Computed values

RPBE//rev-vdW-DF2 run on Al(CH3)F* → Al(CH3)* + F* on Al/Ni-terminated NiAl(110) (remark: this method puts whole depositions too far uphill) finished: ΔE_rxn (species adsorbed separately) = 0.68 eV
rev-vdW-DF2 run on reaction Ta((CH3)3CN)(N(CH3)2)3* → Ta((CH3)3CN)(CH3NCH2)(N(CH3)2)2* + H* on N-terminated ε-TaN(10-11) (remark: this method puts whole depositions too far uphill) finished: ΔE_rxn (species adsorbed separately) = -0.95 eV
rev-vdW-DF2 run on the reaction Al(CH3CH(CH2)CH3)(CH3CH(CH3)O)* → Al(CH3CH(CH2)CH3)* + CH3CH(CH3)O* on Al-terminated γ-TiAl(110) (remark: this method puts whole depositions too far uphill) finished: ΔE_rxn (species adsorbed separately) = 0.21 eV
HSE06-D3(BJ)//r²SCAN+rVV10 run on hydroxylated α-Al2O3(0001), with 15.3 bridging OH per nm², reaction O-AlMe2* → O-Al(CH2)* + CH4 (hydrogen transfer between ligands; following O-H* + AlMe3 → O-AlMe2* + CH4; the grafted Al is bonded to one O and one OH of the surface), 1.37 nm² cell (remark: not checked against measurements) finished: reaction energy with products at infinite separation = 2.07 eV, ΔE(ads. products), pre-desorption reaction energy = 1.86 eV, energy needed to release the adsorbed product into the gas phase = 0.22 eV
rev-vdW-DF2 on r²SCAN+rVV10 geometries run on methylated silica glass (SiCOH) with equal numbers of methyl groups and Si atoms (simulation cell Si22C22O33H66), reaction Si-CH3 + NH3 → Si-NH2 + CH4 of one molecule with one Si-CH3 bond, representative scissile bond of 1.85 Å, attacked Si center bearing 3 O and 1 C, departing C bearing 3 H and 1 Si, angled 110°, 111° and 112° from that bond (remark: the same calculation in r2SCAN+rVV10 missed its lab check on reaction energies; the glass is a bond-switching model) finished: ΔEr (free gas + empty glass → reacted glass + free gaseous byproduct, < 0 if favorable) = -0.64 eV
rev-vdW-DF2//r²SCAN+rVV10 run on clean TiN (100) facet, reaction [C4H9S]* + WCl5 → Cl* + [C4H9S]WCl4 at a full inhibitor layer of butanethiol (bound by BuSH → C4H9S* + ½ H2; 5.6 per nm²), 1.78 nm² periodic slab model (remark: not checked against measurements; other bonds change too; the reference layer relaxed to a lower form) finished: reaction energy from the separated reactants to the separated products = 0.63 eV
RPBE//rev-vdW-DF2 run on the reaction CH3NCH2* → CH3NCH* + H* on Mo/N-terminated β-Mo2N(001) (remark: not checked against measurements) finished: ΔE_rxn (species adsorbed separately) = 0.00 eV
optB88-vdW//rev-vdW-DF2 run on CH3CH2CH2* → CH3CHCH2* + H* on Ru(10-15) (remark: not checked against measurements) finished: ΔE_rxn (species adsorbed separately) = -0.57 eV
optB88-vdW//rev-vdW-DF2 run on the reaction CH3CH(CH3)NC(CH3)NC(CH2)CH2* → CH3CH(CH2)NC(CH3)NC(CH2)CH2* + H* on Cu(111) (remark: not checked against measurements) finished: ΔE_rxn (species adsorbed separately) = 0.79 eV
RPBE//rev-vdW-DF2 run on H transfer to the surface, AlH2(N(CH3)3)* → AlH(N(CH3)3)* + H*, on Ni(111) (remark: this method puts whole depositions too far uphill) finished: ΔE_rxn (species adsorbed separately) = -0.21 eV
rev-vdW-DF2 run on CH3CH2CH2CH(ads) → CH3CH2CH2C(ads) + H(ads) on Si-terminated NbSi2(10-12) (remark: not checked against measurements) finished: ΔE_rxn (species adsorbed separately) = -0.21 eV
rev-vdW-DF2//r²SCAN+rVV10 run on amorphous HfO2 with 6.7 OH per nm², reaction C4H10O3P* + H2O → BuPO3H2 + OH* at a full inhibitor layer of butylphosphonic acid (bound by BuPO3H2 + OH* → PC4H10O3* + H2O; 3.3 per nm²), 1.19 nm² cell (remark: r2SCAN+rVV10 missed its lab check on layers' densities and losses; one patch of a glass that a learned potential made) finished: ΔE, separated reactants → adsorbed products = 0.00 eV, reaction energy from the separated reactants to the separated products = 1.96 eV, energy cost of desorbing the volatile by-product = 1.96 eV
optB88-vdW//rev-vdW-DF2 run on decomposition of the SiF adsorbate to F and Si adatoms on molybdenum (110) (remark: not checked against measurements) finished: ΔE_rxn (species adsorbed separately) = 0.18 eV
r²SCAN+rVV10 run on otherwise H-covered 4H-SiC(0001) with bilayer steps, reaction SiH3* → SiH2* + H* (decomposition of an adsorbed fragment; the group's H moves to a surface C atom that is two bonds from its site) at two neighbouring atoms of a step's edge (C-SiH3 and bare C), 2.62 nm² cell (remark: not checked against measurements) finished: reaction energy ΔE = -0.75 eV
HSE06-D3(BJ)//r²SCAN+rVV10 run on a-InGaZnO4, surface OH number density = 6.9 per nm², etch step *Ga + *OH + HF(g) + HF(g) → *Ga-F + HF(g) + H2O(g) (HF turning OH into H2O, with a second HF as the proton's relay, with its F going to Ga), in-plane supercell area: 1.16 nm2 (remark: not checked against measurements; one patch of a glass that a learned potential made; the product is barely a minimum; the surface is metastable, as it has a lower form) finished: energy change from the separated reactants to the products as adsorbed, desorption not included = -1.62 eV, energy change on desorption of both gaseous products = 1.28 eV
optB88-vdW//r²SCAN+rVV10 run on non-crystalline SiO2 with 4.1 surface OH groups per square nanometer, reaction O-H* + Hf(NMe2)4 → O-Hf(NMe2)3* + HNMe2 (Hf(NMe2)4 = tetrakis(dimethylamido)hafnium) at a full inhibitor layer of acetic acid (bound by AcOH + OH* → C2H3O2* + H2O; 3.4 per nm²), less one molecule per cell,, 1.45 nm² periodic slab model (remark: not checked against measurements; one patch of a glass that a learned potential made; the slab has a lower form) finished: ΔE, separated reactants → adsorbed products = -2.63 eV, reaction energy from the separated reactants to the separated products = -1.59 eV